Calculated properties

Pb2Zn3S2Se3 (R3m) / DFT (LDA) / volume: 26.0 Å³/atom
Nb3Mo5 (Cmmm) / PET-MAD-S 1.6 (machine-learned potential) / bulk modulus: 155 GPa
K4OI2 (I4/mmm) / AM05 / calculated smallest direct gap: 1.439 eV
Ir4Ni (R-3m), -3% biaxial strain in the (0001) plane, other dimensions held / DFT (r2SCAN) / calculated band gap: 0.00 eV
wurtzite aluminium nitride (P6_3mc), (11-20) biaxial strain, ε = -2.4% / hybrid DFT (HSE06) / calculated band gap: 5.80 eV [observed: unstrained AlN (wurtzite, P63mc): band gap 6.2 eV (298 K)]
Al2NP (R3m), -1.5% biaxial strain in the (0001) plane / hybrid DFT (HSE06) / volume: 14.6 Å³/atom
Ca4Cd (P-1) / DFT-PBEsol / density of states within about 0.4 eV of the Fermi level: 0.999 states/eV per atom
Ga3AlPAs3 (Pmm2), (001) biaxial strain, ε = +1.5% / DFT (r2SCAN) / lattice constant a: 4.033 Å / lattice constant b: 4.034 Å / lattice constant c: 11.07 Å / density: 4.535 g/cm³ / mean distance to the nearest neighbour: 2.439 Å / shortest distance from Ga to its first shell of neighbours: 2.411 Å